Calculated properties

With PBE, we obtain for a $\mathrm{B_{Si}}$ center (site 3 of 5) in ordered Ge$_{0.375}$Si$_{0.625}$ (No. 156) (1 of 20 replaced) a calculated largest E$_{g}$ near the Fermi energy of 0.296 eV and a calculated energy gap between occupied and unoccupied states of 0.000 eV.

Calculations on Li3SbSe3 (R-3) with LAK yield a direction-averaged hole mass m$_{h}$ (harmonic mean) of 0.976 m0.